* CoAgAl in I4mm, (100) surface, 4.4 Å film: DFT (PBE) vacuum work function 4.03 eV